Q: What does HSE give for a neutral O interstitial in Ti6VMoC4 (R3m) (24-atom cell)?
A: The density of states within about 0.4 eV of the Fermi level is 0.489 states/eV per atom.

Task: estimate the HSE result for lead on the indium site in Ba2InReO6 (#225) (1 in 4).
Answer: density of states within about 0.4 eV of the Fermi level 0.013 states/eV per atom, net spin moment of the cell 7 μB and largest spin moment on one atom 1.106 μB

Task: estimate the GGA-PBEsol result for Hf substituting for La in SrLaRu2Ge2 (P4mm) (1 in 4).
Answer: density of states within about 0.4 eV of the Fermi level 0.663 states/eV per atom

Q: What does r2SCAN+SOC give for Au3Cu5 (#65)?
A: The density of states within about 0.4 eV of the Fermi level is 0.271 states/eV per atom.

Task: estimate the HSE result for zinc on the copper site in V2PdCu (#123) (1 in 8).
Answer: density of states within about 0.4 eV of the Fermi level 0.627 states/eV per atom

Q: What does r²SCAN give for hafnium on the vanadium site (site 1 of 2) in Ta3NbV2C6 (#99) (1 in 8)?
A: The density of states within about 0.4 eV of the Fermi level is 0.383 states/eV per atom.

Task: estimate the r2SCAN+SOC result for YRhBi2 (#12) (remark: doubtful: the cells may differ in a second way, such as a distortion that only some of them made, so their differences needn't come from the stated change).
Answer: density of states within about 0.4 eV of the Fermi level 0.689 states/eV per atom

Task: estimate the r²SCAN result for tantalum on the hafnium site in HfPt2Ni (#123) (1 in 8).
Answer: density of states within about 0.4 eV of the Fermi level 0.446 states/eV per atom